Computed values

compound	symmetry	system	functional	remark	result
GaVO4	P2/c	-	HSE06+BSE	-	binding energy of the lowest direct exciton 0.321 eV; energy of the lowest bright exciton 2.592 eV
KCuSe	P6_3/mmc	-	DFT-LDA	-	calculated smallest direct gap 0.313 eV
ordered Sb2Se0.5Te2.5	R-3m	-	vdW-DF3-opt1	-	energy of formation -0.15 eV per atom
Mg2LaTaSe6	R-3	-	GGA-PBEsol	-	bulk modulus 52 GPa
LaPdP	F-43m	-	GGA-PBEsol	doubtful	static permittivity 19.6
K2AgNbO4	I-4	on the lattice of K2NaNbO4	HISS+SOC	-	calculated smallest direct gap 5.030 eV
TiAuIn2	P4/mmm	uniaxial strain ε = -3.6% along [001]	GGA-PBEsol	-	calculated band gap 0.00 eV
MgRuSn	Pmmm	-	r2SCAN meta-GGA	-	volume 20.4 Å³ per atom
ordered HfS1.5Te0.5	P3m1	-	rev-vdW-DF2	-	density of states within about 0.2 eV of the Fermi level 0.231 states/eV per atom
CdSnBr6	R-3	-	GGA-PBEsol	-	lowest optical phonon at the zone centre (negative if imaginary) 38.85 cm⁻¹
ordered CsAuSe1.5S0.5	Amm2	-	GGA-PBEsol	-	hole mass (harmonic mean over directions) 0.951 m_e; shear modulus (Hill average) 11.31 GPa; Young's modulus (Hill average) 29.02 GPa; Poisson's ratio (Hill average) 0.283; longitudinal speed of sound in a polycrystal 2.438 km/s
CaMgScAg3	I4/mmm	-	DFT-LDA	-	calculated band gap 0.00 eV
Sr2CaAg3	P4/mmm	-	SevenNet-0 (machine-learned potential)	-	bulk modulus 31 GPa
ordered Cd0.2Mg0.2Zn0.6S0.2Te0.8	Cm	-	HSE06 hybrid DFT	-	mean distance from Zn to its 4 nearest neighbours 2.616 Å; mean distance from Mg to its 4 nearest neighbours 2.767 Å
Hf2O	P-3m1	on the lattice of Ti2O	PBEsol+SOC	-	density of states within about 0.2 eV of the Fermi level 0.226 states/eV per atom; mean Fermi velocity 6.155 10⁵ m/s
Zr3PdPt2Zn3In3	Imm2	at a pressure of 5 GPa	GGA-PBEsol	-	density of states within about 0.4 eV of the Fermi level 0.363 states/eV per atom